With HSE06@PBE, we obtain for trigonal SnPt₂S₆ (tin platinum sulfide) in P-31m a theoretical band gap of 1.50 eV.

Calculations on trigonal rhodium diselenide in P-3m1 with PET-OMAD-S (machine-learned potential) (remark: doubtful: it includes the strain energy of another functional's geometry) yield an energy of formation of -0.39 eV per atom.